## β-trisilicon tetranitride, C substituting for Si, charge +1, Cs symmetry
DFT (r2SCAN) results
average distance between the defect C atom and 3 neighboring N atoms: 1.399 Å
net μ$_{spin}$: 1 μB